Computed values

When a potassium substitutional on barium (K_Ba) in Ba3P2Se8 (space group P2_1/c) (site 4e, (x, y, z) = (0.42, 0.52, 0.33), μ limit with the lowest defect E_form) is calculated with r2SCAN+rVV10 with HSE06 band edges (remark: further charges may be stable), the formation energy with Fermi level at valence band top (charge 0) is 0.75 eV and the formation energy with Fermi level at valence band top (charge -1) is 1.03 eV.